Calculated properties

ωB97M-V//r²SCAN+rVV10 gives the reaction Zr* + NMe3(g) → Zr(NMe3)* at a top Zr atom (originally bonded to 6 F; already out on the surface, 6.4 Å from its lattice site) on fluorinated monoclinic ZrO2(-111), with 18.0 F per nm² (in a rebuilt form of the surface, 1.33 nm² cell) (remark: not checked against measurements; the surface has many rebuilt forms, and lower ones may exist; the surface is metastable, as it has a lower form) a reaction energy of the ligand's uptake of -1.94 eV.